Simulation summary

At the r2SCAN level, an O atom (bonded to 1 In, 1 Ga and 1 Zn; 2.69 Å from the defect) at an O vacancy holding one H (charge -1; as H on metal; the missing O was bonded to 1 In, 1 Ga and 2 Zn; nearest metals Ga at 1.9 Å, Zn at 2.1 Å, In at 2.3 Å, Ga at 2.4 Å and Zn at 2.5 Å) in amorphous InGaZnO4 (cooled at 270 K/ps) (remark: not checked against measurements; a learned potential made the glass; metals trap two of the electrons, and in HSE06 such forms are almost never as stable as charge +1; without the cell's charged background, about 0.2 eV higher per unit of positive charge; with the core hole its sign may differ) shows an initial-state oxygen 1s core-electron binding energy minus its mean value in the film without defects of -0.36 eV and an O 1s binding energy shift in the initial-state approximation, relative to the same atom without the defect of 0.21 eV.